| formula | case | method | remark | energy change on moving the defect from bulk silicon to its segregation site (negative if trapped) [eV] |
|---|---|---|---|---|
| diffusion of the interstitial H along the Σ5 (001) twist grain boundary in diamond-cubic Si | net charge 0 e | DFT (r2SCAN) | not checked against measurements | -0.70 |